Computed values

When monoclinic CuMg<sub>2</sub>Se<sub>6</sub> in P2<sub>1</sub>/c is calculated with r²SCAN+rVV10, for the best-conducting or the mean polarisation, the lowest plasmon energy for the most conductive or the average polarisation is 1.07 eV.